First-principles data

[DFT-PBEsol] Na₂O₂Zn [R-3m, #166] (remark: doubtful: the cell is unstable against strain in DFT): elastic constant C11 = 24.07 GPa, elastic constant C12 = 86.34 GPa, elastic constant C13 = 8.74 GPa, elastic constant C33 = 8.28 GPa, elastic constant C44 = 0.45 GPa